Computed values

1T-HfS2 (space group P-3m1), P on Hf's site, in the growth that favours it most, with chemical potentials relative to the elements of 0 eV for P and -4.62 eV for Hf by r2SCAN+rVV10 with HSE06 band edges (remark: not checked against measurements) => formation energy with Fermi level at valence band top (charge +1) 0.88 eV, formation energy with Fermi level at valence band top (charge -1) 2.14 eV
α-cristobalite SiO2(101) at a single-silanol coverage of 4.9 groups/nm², etch step (*O)3ZrF + H2O(g) → (*O)2ZrF(OH)···*OH (H2O adding across the Zr-O back bond; Zr in place of the reacting Si atom), computational cell spanning 1.63 nm² in the surface plane by r2SCAN+rVV10 => length of the new Zr-O bond in the product 2.02 Å, length of the new O-H bond in the product 0.99 Å
gas-phase reaction B(NMe2) → B + NMe2 by PBE0-D3(BJ) => B-N distance to the leaving ligand in the reactant 1.371 Å, total Wiberg-Mayer bond order to the leaving ligand 1.47, relaxed force constant of the bond that breaks 667 N/m, Bader charge on the leaving ligand in the reactant -0.76 e, electronic dissociation energy to unrelaxed fragments 516 kJ/mol
gas-phase reaction e + HfF3Cl → HfF3 + Cl⁺ + 2e by r2SCAN-D4//ωB97X-D3(BJ) (remark: not checked against measurements) => thermochemical threshold energy at 0 K 18.34 eV
surface reaction MoF6(a) → MoF5(a) + F(a) on the Si termination of tetragonal MoSi2(112) in the presence of 9.7 preadsorbed F atoms per nm², 1.24 nm² of surface per periodic cell by rev-vdW-DF2 (remark: this method missed its lab check on clean surfaces' barriers; the barrier may be too high, as the path starts above the reactants' lowest state; the surface itself rearranges; the layer rearranges into a higher form than its reference, and a lower one may exist; may include a further rebuilding of the surface; the clean surface's value is doubtful) => energy of the transition state less that on the clean surface, both relative to the gas 1.74 eV
(2×1)-reconstructed Si(100) surface with each dimer atom capped by a single H, etch step (*Si)SiBr3 + HBr(g) → *SiH + SiBr4(g) (HBr breaking the last Si-Si back bond; once the site has reacted with 2 HBr), computational cell spanning 1.18 nm² in the surface plane by r2SCAN+rVV10 (remark: may include the relief of strain in an etched pit) => length of the new Si-H bond in the product 1.48 Å
In–P bond cleavage in In(OH)2(H2O)-PH2 (a cluster model of InP) by OH⁻ in aqueous solution, 1 M etchant, +3 explicit H2O, hydrolytic cleavage by B3LYP-D4/C-PCM (remark: this method missed its lab check; the metal has fewer neighbors than in many solids, so may react far more easily than its film; the metal may hold too few waters; ωB97M-V's barriers on metals are below measured ones) => Gibbs energy rise at 25 °C (between the two points that set ωB97M-V's barrier) 135.8 kJ/mol
clean Co(0001) surface, reaction Hf(NMe2)4 → C8H23HfN4* + H* (by C-H scission; Hf(NMe2)4 = tetrakis(dimethylamido)hafnium) at a full inhibitor layer of ethanol (bound by EtOH → C2H5O* + ½ H2; 5.4 per nm²), less one molecule per cell,, in-plane cell area 1.47 nm², pressure of the gas 10 Pa by transition-state theory on r2SCAN+rVV10 (remark: not checked against measurements; assumes that the H is carried off; the reference layer relaxed to a lower form; with estimated vibrations) => log10 of the net rate per site in s⁻¹, ignoring competing reactions (150 °C) -13.5, log10 of the net rate per site in s⁻¹, ignoring competing reactions (250 °C) -12.0, log10 of the net rate per site in s⁻¹, ignoring competing reactions (350 °C) -10.9
β-Ga2O3, As_O, oxygen site having 3 gallium neighbours, mean distance 1.87 Å, excess of spin-up over spin-down worth 1 μB at charge +2 and 0 μB at charge +1, charge +2 relaxed to a metastable form by r2SCAN (remark: one charge is never the lowest (negative U); such values missed their lab check) => relaxation energy (charge +2, from the geometry of charge +1) 0.81 eV, Huang Rhys factor (charge +2, from the geometry of charge +1) 23, effective phonon energy (charge +2, along the +2/+1 configuration coordinate) 26 meV, relaxation energy (charge +1, from the geometry of charge +2) 1.04 eV, Huang Rhys factor (charge +1, from the geometry of charge +2) 28, effective phonon energy (charge +1, along the +2/+1 configuration coordinate) 31 meV
gaseous Mn(C5Me5)2 by PBE0-D3(BJ) => energy of the sextet relative to the doublet 18.2 kJ/mol
bare a-InGaZnO4, C atom (bonded to 3 H and Zn, and to Zn of the surface) of intact adsorbed ZnMe2, coverage 0.86 × 10¹⁴ cm⁻² by r2SCAN+rVV10 (remark: one small patch, and a learned potential made the glass; at best metastable, as a reacted form is lower) => shortest bond length C-H 1.09 Å, longest bond length C-H 1.10 Å, bond length C-Zn 2.10 Å, bond length C-Zn (to the surface) 2.13 Å, height above the adsorbate-free surface's top heavy atom 0.5 Å
Ruddlesden–Popper (RP) compound Sr4Ti3O10, stress-free, space group Cmce, the ideal Ruddlesden-Popper cell's axes a ≤ b, single domain at 0 K and fixed strain by r2SCAN+rVV10 with PBEsol's Born charges and ε∞ (remark: this method missed its lab check; the soft mode is very sensitive to the pseudopotentials; its symmetry isn't settled) => permittivity between fields of ±1 MV/cm (along b) 147, polarization induced by 1 MV/cm (along b) 12.90 μC/cm², energy density stored at 1 MV/cm (along b) 5.17 J/cm³
clean TiN(100), C atom (in C5H9O2; bonded to 3 H and C; one of 3 alike) of reacted tBuCOOH (split into C5H9O2 (on Ti) and H (on Ti)), coverage 0.86 × 10¹⁴ cm⁻² by r2SCAN+rVV10 (remark: other products may be lower) => bond length C-H 1.09 Å, bond length C-C 1.54 Å, height above the adsorbate-free surface's top heavy atom 4.3 Å
CuAl2 (space group I4/mcm), N trapped at a vacancy of Cu, N next to 4 Al, including the vacancy's formation, N taken from N2 gas, removed Cu referred to the pure element by r2SCAN (remark: not checked against measurements) => solution energy (without zero-point energy) -0.55 eV, solution energy (with zero-point energy) -0.52 eV
clean Si(001)-(2×1) surface, ε_xx = ε_yy = −1.5%, reaction Pb (adatom) + Si (top layer) → Pb (top layer) + Si (adatom) (incorporation of an adatom), cell cross-section 2.29 nm² parallel to the surface by r2SCAN+rVV10 (remark: not checked against measurements) => incorporation energy (negative if favourable) 0.37 eV
amorphous HfF4, top Hf atom (originally bonded to 6 F) carrying 1 NMe2 (the surface has 1 F fewer), simulation cell with a 1.39 nm² cross-section parallel to the surface by r2SCAN+rVV10 (remark: one site of one small amorphous model) => Bader charge of the Hf atom 2.75 e, total Bader charge of the ligands -0.45 e, outward displacement of the Hf atom 0.03 Å, length of the Hf atom's shortest bond to the surface 2.09 Å, number of the Hf atom's remaining bonds to the surface 4
Cd at the Σ7 (321)[-111] symmetric tilt grain boundary in fcc Al, one solute atom per 1.19 nm² by PBEsol (remark: the same calculation in r2SCAN missed its lab check) => segregation energy from a substitutional site in bulk Al (negative if bound) (most stable site) -0.32 eV
hydroxylated anatase TiO2(001), with 4.7 terminal OH per nm², N atom (in C8H25HfN4; bonded to 2 C and Hf; one of 2 alike) of reacted Hf(NMe2)4 (turned into C8H25HfN4 (with H from the slab, on O and Ti)), coverage 0.78 per nm² by PBEsol ΔSCF on r2SCAN+rVV10 geometries (remark: not checked against measurements; the real surface's full reconstruction is left out; other products may be lower) => core-level N 1s binding-energy shift (relative to N bonded to 2 C and Hf in gaseous Hf(NMe2)4) -0.02 eV
gas-phase dissociative electron attachment e⁻ + WPhCl5 → WCl5 + Ph⁻ by B2GP-PLYP-D3(BJ)//ωB97X-D3(BJ) (remark: not checked against measurements) => thermochemical threshold energy at 0 K 0.76 eV
clean CoSi2(111) with the surface stacking sequence Si/Co/Si, W atom (in F5W; bonded to 5 F, and to Co of the surface) of reacted WF6 (split into F5W (on Co and Si) and F (on Si)), coverage 0.91 × 10¹⁴ cm⁻² by RPBE ΔSCF on r2SCAN+rVV10 geometries (remark: its lab check passed, but had no case like this; its calibration, in a metal, may not carry over; other products may be lower; less sure for a transition metal in a compound) => core-level W 4f7/2 binding energy (from the Fermi level, calibrated to one measured line) 33.65 eV
o-HfO2(100) on a-Al2O3, O atom (bonded to 3 Al at 1.77 to 1.78 Å; 3.8 Å into the amorphous Al2O3 from the interface) in a stack by HSE06 ΔSCF (remark: atoms' shifts narrowly missed their lab check; one small model of the interface; the band offset between the layers probably has the wrong sign) => core-level O 1s binding-energy shift (relative to the mean line inside the orthorhombic HfO2) 1.31 eV
gaseous MnOCl2⁻, quintet, anion of: dichlorooxomanganese by ωB97X-D3(BJ) => Hirshfeld charge on the Mn atom 0.28 e, Hirshfeld charge on the O atom -0.43 e, Hirshfeld charge on each Cl atom -0.43 e, Hirshfeld spin population on the Mn atom 4.31, Hirshfeld spin population on the O atom -0.53, Hirshfeld spin population on each Cl atom 0.11
amorphous SiBCN with 8% H (modelled as Si28B24N54C8H10), one N2 molecule, at one cell's bottleneck, in a ring of 8 Si, 3 B and 11 N atoms, centred 1.91 Å from the nearest atom of the undisturbed glass, closest contact N to H 2.21 Å, at the transition state by r2SCAN+rVV10 (remark: the glass is a bond-switching model; for the intact gas, which may also react with the glass) => harmonic wavenumber of the guest with the glass held still (highest mode) 2470 cm-1, harmonic wavenumber of the guest with the glass held still (2nd highest mode) 330 cm-1, harmonic wavenumber of the guest with the glass held still (3rd highest mode) 270 cm-1, harmonic wavenumber of the guest with the glass held still (4th highest mode) 180 cm-1, harmonic wavenumber of the guest with the glass held still (5th highest mode) 160 cm-1
ferroelectric orthorhombic HfO2, Si_i migration, path: the lowest for long-range travel along one line, charge +4 by HSE06 (remark: not checked against measurements) => migration barrier 2.00 eV
AlCl3(ads) on (Al,Ni)-terminated NiAl(110) with preadsorbed Al (12.8 nm⁻²), 0.94 nm² of surface per periodic cell by rev-vdW-DF2 => net Bader charge on the adsorbate -1.10 e, work function change on adsorption 0.51 eV, highest harmonic wavenumber of the adsorbate 494 cm-1
stepped W(110) with a close-packed step and a single W adatom by RPBE => energy at the step's foot relative to the terrace -0.431 eV
the gas-phase reaction WF6 + SiH4 → WHF5 + SiH3F by transition-state theory on ωB97M(2)//PBE0-D3(BJ) (remark: not checked against measurements) => log10 of the rate per molecule in s⁻¹ under 100 Pa of the co-reactant (200 °C) -9.1, log10 of the rate per molecule in s⁻¹ under 100 Pa of the co-reactant (300 °C) -7.0, log10 of the rate per molecule in s⁻¹ under 100 Pa of the co-reactant (400 °C) -5.4
wurtzite GaN co-doped with Ca (16.7% of cation sites) and Si (16.7% of cation sites), fully relaxed, single Ga32Ca8Si8N48 SQS by r2SCAN+rVV10 (remark: not checked against measurements; functionals disagree widely) => electromechanical coupling kt² 1.8 %
single iodine atom substituted into the ruthenium lattice 4.2 Å beneath the (0001) face by r2SCAN+rVV10 on rescaled rev-vdW-DF2 geometries (remark: the same calculation in rev-vdW-DF2 missed its lab check on pure metals) => substitution energy (I taken from gaseous HI minus ½ H2, Ru returned to solid Ru) 3.89 eV
*MoO2Cl2 → *MoOCl2 + *O over Mo(111) by harmonic transition-state theory on r2SCAN+rVV10//rev-vdW-DF2 (remark: the same calculation in rev-vdW-DF2 missed its lab check on barriers; it probably has a faster way to split) => log10 of the forward rate constant in s⁻¹ (200 °C) 6.5, log10 of the forward rate constant in s⁻¹ (300 °C) 7.6, log10 of the forward rate constant in s⁻¹ (400 °C) 8.5, log10 of the backward rate constant in s⁻¹ (300 °C, per site at unit coverages) 5.7, log10 of the reaction probability per collision from the gas (300 °C) 0.0
Ge(100)-p(2×2) (bare surface, buckled dimers), B2H6 adsorbed, in-plane cell area 1.28 nm², pressure of the gas 10 Pa by transition-state theory on r2SCAN+rVV10 => log10 of the equilibrium fractional coverage by the intact molecule, ignoring reactions (250 °C) -7.3
Al(acac)(CH3)2 adsorbed on Al/Sc-terminated Al3Sc(111), acac: acetylacetonate by optB88-vdW//rev-vdW-DF2 (remark: the same calculation in rev-vdW-DF2 missed its lab check) => adsorption energy (negative if bound) -1.64 eV, formation energy (against Al(s), CH4(g), H2O(g) and H2(g)) 2.67 eV